DFT results

Within PBEsol, RbCd₄P₂Bi (space group R-3m) is found to have an elastic constant C33 of 48.03 GPa, an elastic constant C44 of 11.43 GPa, a Poisson's ratio (Hill average) of 0.312, a longitudinal speed of sound in a polycrystal of 3.089 km/s, a transverse speed of sound in a polycrystal of 1.616 km/s and an elastic Debye temperature of 178.7 K.